Computed values

PaNa8O6 (R-3, no. 148)
functional: r²SCAN+rVV10
volume: 18 Å³/atom

AlPt12Fe3 (P4/mmm, no. 123)
functional: r²SCAN
volume: 15 Å³/atom